- monoclinic Ag₂HgSiSTe₃ (Cm): r2SCAN+SOC hole mass (harmonic mean over directions) 0.224 m_e
- tetragonal AlGa₂PSb₂ (I4̄m2): LDA hole mass (harmonic mean over directions) 0.093 m_e, shear modulus (Hill average) 37.62 GPa, Young's modulus (Hill average) 94.38 GPa, elastic constant C11 120.4 GPa, elastic constant C12 24.63 GPa
- monoclinic Rb₂KCu₃Cl₆ (C2/m): PBEsol (remark: doubtful) hole mass (harmonic mean over directions) 3.712 m_e
- monoclinic Na₂LaInTe₄ (P2/m): MVS hole mass (harmonic mean over directions) 0.478 m_e
- Al3GaTe2SeS (Cm): optB86b-vdW hole mass (harmonic mean over directions) 0.577 m_e
- triclinic MgCdZn₄Se₄STe (P1): SCAN hole mass (harmonic mean over directions) 0.350 m_e
- Li6Au2IBr3 (C2): r2SCAN hole mass (harmonic mean over directions) 0.726 m_e
- monoclinic La₃Tl₃S₃TeSe₂ (Cm): r2SCAN+SOC hole mass (harmonic mean over directions) 0.435 m_e, energy of mixing from LaTlSSe and LaTlSTe in the R3m structure 2.244 meV/atom
- CsK2Au3 (P4/mmm): rSCAN (remark: doubtful: the gap is so narrow that the bands may be inverted) hole mass (harmonic mean over directions) 0.147 m_e
- monoclinic CsAcSeS (P2/m): r2SCAN (remark: doubtful) hole mass (harmonic mean over directions) 0.726 m_e
- rhombohedral ScAlO₃ (R3̄): TM (remark: doubtful) hole mass (harmonic mean over directions) 2.026 m_e
- tetragonal K₄GaI₅ (I4): r2SCAN hole mass (harmonic mean over directions) 1.218 m_e
- tetragonal Al₄SnSb₂Te (I4̄2m): r2SCAN hole mass (harmonic mean over directions) 0.209 m_e, highest zone-centre vibration of the computed cell 339.8 cm⁻¹
- trigonal KTlS (P3m1): PBEsol+D3 hole mass (harmonic mean over directions) 0.979 m_e
- monoclinic Mg₂ZnN₂ (C2/m): optB86b-vdW (remark: doubtful) hole mass (harmonic mean over directions) 0.453 m_e
- cubic Na₄AuCl₃ (Pm3̄m): EV93 (remark: doubtful) hole mass (harmonic mean over directions) 2.759 m_e